DFT results

r²SCAN+rVV10 gives Cs4SSe2Te3 (P1, No. 1) a density of 4.66 g/cm³ and a cohesive energy of 2.91 eV/atom.
r2SCAN predicts that FeSb2Ti4 (I4/mcm, No. 140) has a density of 6.26 g/cm³, an energy above competing phases of 33 meV/atom, a cohesive energy of 4.53 eV/atom and a states at Fermi level of 0.56 per eV per atom.
r2SCAN gives O4V3 (I-43m, No. 217) a density of 4.91 g/cm³, an energy above competing phases of 88 meV/atom and a cohesive energy of 6.09 eV/atom.
r²SCAN+rVV10 gives AlF12O6RhScTa3 (P-1, No. 2) a density of 4.74 g/cm³, an energy above competing phases of 165 meV/atom and a cohesive energy of 5.94 eV/atom.
r2SCAN gives ScTaO4 (P-421m) a density of 6.78 g/cm³, an energy above competing phases of 19 meV/atom and a cohesive energy of 7.35 eV/atom.
r2SCAN gives AgBaLuTe3 (Cmcm, No. 63) a density of 6.93 g/cm³, an energy above competing phases of -11 meV/atom and a cohesive energy of 4.10 eV/atom.
r2SCAN predicts that Be3MgO4 (Pmn2_1, No. 31) has a density of 3.03 g/cm³, an energy above competing phases of 77 meV/atom and a cohesive energy of 5.96 eV/atom.
r2SCAN predicts that CCr2Os7 (P-6m2, No. 187) has a density of 18.88 g/cm³, an energy above competing phases of 50 meV/atom, a cohesive energy of 7.09 eV/atom and a states at Fermi level of 0.63 per eV per atom.
r2SCAN gives magnesium silver antimonide (P-43m, No. 215) a density of 6.28 g/cm³ and a cohesive energy of 2.63 eV/atom.
r2SCAN gives BaN4 (Pmmn, No. 59) a density of 3.45 g/cm³, a cohesive energy of 4.56 eV/atom and a states at Fermi level of 0.246 per eV per atom.
r2SCAN gives YB12 (Fm-3m) a density of 3.46 g/cm³, an energy above competing phases of -11 meV/atom, a cohesive energy of 6.30 eV/atom and a states at Fermi level of 0.07 per eV per atom. Experiment gives YB12 (Fm-3m) a density of 3.442 g/cm³ (UB12 type).
r2SCAN gives calcium silicon nitride (Pna2_1, No. 33) a density of 3.22 g/cm³, an energy above competing phases of 21 meV/atom and a cohesive energy of 5.51 eV/atom.
r2SCAN gives Fe3Ni (P4/mmm, No. 123) a density of 8.13 g/cm³, an energy above competing phases of 24 meV/atom, a cohesive energy of 4.70 eV/atom and a states at Fermi level of 0.55 per eV per atom.
r2SCAN predicts that CaO8TiV2 (P2_1/m, No. 11) has a density of 3.45 g/cm³, an energy above competing phases of 38 meV/atom and a cohesive energy of 6.14 eV/atom.
r²SCAN+rVV10 predicts that KLa3Se4 (R-3m) has a density of 5.36 g/cm³, an energy above competing phases of 12 meV/atom, a cohesive energy of 5.21 eV/atom and a states at Fermi level of 0.39 per eV per atom.
r2SCAN gives BiHf2N (P6_3/mmc, No. 194) a density of 13.70 g/cm³, an energy above competing phases of 212 meV/atom, a cohesive energy of 5.82 eV/atom and a states at Fermi level of 0.40 per eV per atom.
r2SCAN predicts that K2Se4SnZn (I-42m, No. 121) has a density of 4.36 g/cm³ and an energy above competing phases of -1 meV/atom.
r²SCAN+U predicts that GaVO4 (P2/c) has a density of 5.31 g/cm³ and an energy above competing phases of 36 meV/atom.
r2SCAN predicts that LS2 (Ccc2, No. 37) has a density of 2.46 g/cm³, an energy above competing phases of -2 meV/atom and a cohesive energy of 5.80 eV/atom. As measured, it has a density of 2.454 g/cm³ (orthorhombic).
r²SCAN+rVV10 gives KPb4LaSe6 (I41/amd) a density of 6.92 g/cm³, an energy above competing phases of 31 meV/atom and a cohesive energy of 3.93 eV/atom.
optB86b-vdW gives germanium disulphide (C2/c, No. 15) a density of 3.07 g/cm³ and an energy above competing phases of 18 meV/atom. Experimentally, GeS2 (orthorhombic, Fdd2) has a density of 3.01 g/cm³.
LDA gives Hf2IrRh (Cmcm, No. 63) a density of 15.86 g/cm³, an energy above competing phases of -20 meV/atom and a states at Fermi level of 0.34 per eV per atom.
r2SCAN predicts that Cd2STe (P-4m2, No. 115) has a density of 5.33 g/cm³, an energy above competing phases of 41 meV/atom and a cohesive energy of 2.48 eV/atom.
r²SCAN+rVV10 predicts that Cd2SeTe (P-4m2, No. 115) has a density of 5.71 g/cm³, an energy above competing phases of 15 meV/atom and a cohesive energy of 2.57 eV/atom.